Simulation summary

- triclinic NbPrSrBaO6 (P-1, #2): HSEsol density 6.12 g/cm³, energy above competing phases 26 meV/atom